At the DFT-PBEsol level, LaPtBiO$_6$ [P312, #149] (remark: without LO-TO splitting) shows an ω$_{max}$(Γ) of 642 cm^-1.
At the BLYP level, ordered Mg$_{0.5}$Zn$_{0.5}$Sc [Fm$\bar{3}$m, #225] (remark: without LO-TO splitting) shows an ω$_{max}$(Γ) of 248 cm^-1.